r2SCAN meta-GGA run on UPt8 [I4/mmm], neutral vacancy on the Pt sublattice, Pt-rich regime finished: defect formation enthalpy ΔHf = 0.78 eV
r2SCAN meta-GGA run on Cu3InO6 [R-3], neutral O vacancy, O-rich finished: defect formation enthalpy ΔHf = -0.43 eV